First-principles data

KCu4As2 (R-3m) by r2SCAN => bulk modulus K 61 GPa
Sr9Cr5O18 (Cmc21) by r²SCAN+U => bulk modulus K 117 GPa
Sc2NiCu (P4/mmm) by r2SCAN => bulk modulus K 105 GPa
Ba2In3Sn2 (C2/m) by r2SCAN => bulk modulus K 36 GPa
Zr2PdPt (Pmn21) by r2SCAN => bulk modulus K 162 GPa
La4Ru (I41/amd) by r2SCAN => bulk modulus K 31 GPa
Pr2Bi (I4/mmm) by r²SCAN+rVV10 => bulk modulus K 57 GPa
IrAsSe (Pca21) by r2SCAN => bulk modulus K 166 GPa